DFT (LDA) predicts that Ga$_5$AlN$_6$ [R3, #146] has an average electron effective mass of 0.21 m_0.
optB86b-vdW predicts that Sn$_2$C$_3$Si$_3$ [P3m1, #156] (remark: doubtful: it includes the strain energy of another functional's geometry) has an E$_{form}$ of 1.1 eV per atom.
DFT (PBEsol) gives Ag$_9$Au$_5$ [P3m1, #156] a crystal density of 13.85 g/cm^3, an average nearest-neighbor distance of 2.857 angstrom, a cell parameter a of 2.857 angstrom, a c-axis length of 33.19 angstrom and an average distance from the Au site to its first coordination shell of 2.865 angstrom.
DFT (LDA) predicts that Sn$_3$Si$_3$C$_4$Ge$_2$ [P3m1, #156] has an atomic volume of 16 Å^3/atom.